First-principles data

When a free-standing slab model of the anatase (I41/amd) TiO₂ (112) surface containing 6 cation layers (with 1 adsorbed HF per face in a 29 Å² surface unit cell) is calculated with one-shot HSE06 on r2SCAN+rVV10 orbitals and geometries (remark: not checked against measurements; these methods wrongly put other TiO2 phases below rutile), the total energy minus the energies of bulk rutile (P42/mnm) and isolated HF at 0 K is -68.5 meV per cation and the energy of the bulk counterpart above bulk rutile (P42/mnm) is -90.5 meV per cation.